Rh2 V3 (space group #139) by DFT-PBEsol → lowest zone-centre optic mode frequency (negative when imaginary) 97.00 1/cm